Calculated properties

When a surface Hf atom (bonded to 6 O, and to F of the adsorbate; 1.2 Å below the adsorbate-free surface's top heavy atom) beside intact adsorbed BF3 on pristine monoclinic HfO2(001) (θ = 0.95 nm⁻²) is calculated with HSE06 ΔSCF on r²SCAN+rVV10 geometries (remark: its lab check passed, but had no case like this; the surface is metastable, as it has a lower form; partly dissociated, with a bond stretched by over 18%; its calibration, in a metal, may not carry over; at best metastable, as a reacted form is lower; a bond of the surface opens; less sure for a transition metal in a compound), the EB(Hf 4f7/2) (adsorbate-free surface E_vac = 0, calibrated to one experimental line) is 22.27 eV.
When a Hf atom (in C6H18HfN3; bonded to 3 N, and to 3 Pt of the surface) of the adsorbed product of the step Hf(NMe2)4 → Hf(NMe2)3* + NMe2* on bare Pt(111) (coverage 0.94 per nm²) is calculated with r²SCAN ΔSCF on r²SCAN+rVV10 geometries (remark: its lab check passed, but had no case like this; the program warned about the relaxation's electronic state; its calibration, in a metal, may not carry over; the product may have lower forms; less sure for a transition metal in a compound), the BE(Hf 4f7/2) relative to the Fermi edge with single-line experimental calibration is 15.03 eV.
When a Hf atom (bonded to 4 N, and to Si and Ni of the surface) of intact adsorbed Hf(NMe2)4 on bare (010) surface of NiSi (space group Pnma, b < a and b < c) (θ = 0.44 nm⁻²) is calculated with RPBE ΔSCF on r²SCAN+rVV10 geometries (remark: its lab check passed, but had no case like this; the thin slab distorts; the surface is metastable, as it has a lower form; partly dissociated, with a bond stretched by over 18%; its calibration, in a metal, may not carry over; less sure for a transition metal in a compound), the BE(Hf 4f7/2) relative to the Fermi edge with single-line experimental calibration is 15.74 eV.
When a Hf atom (in Cl2Hf; bonded to 2 Cl, and to 3 O of the surface) of the adsorbed product of the step O-H* + O-HfCl3* → (O)2HfCl2* + HCl (earlier: HfCl4 binds at O-H and loses Cl as HCl) on hydroxylated (0001) surface of α-Al2O3 with a bridging OH density of 15.3 nm⁻² (θ = 0.73 nm⁻²) is calculated with HSE06 ΔSCF on r²SCAN+rVV10 geometries (remark: its lab check passed, but had no case like this; its calibration, in a metal, may not carry over; the product may have lower forms; less sure for a transition metal in a compound), the EB(Hf 4f7/2) (adsorbate-free surface E_vac = 0, calibrated to one experimental line) is 20.68 eV.